## clean alpha-Al2O3 (0001), ordered monolayer of the thiol C12H23F3S (R-SH → RS* + H*, R = 12,12,12-trifluorododecyl, H* on a surface anion)
r2SCAN+rVV10 on rev-vdW-DF2 geometries results
remark: this kind of calculation missed its lab check; at one density or more, protons moved, so the layer isn't quite the equation's product; at one density or more, includes a rearrangement of the surface; at one density or more, a surface atom has sunk, which raises the work function, and another form may be as low
packing density with the lowest energy per molecule among 2.56, 3.41 and 3.83: 3.83 molecules/nm²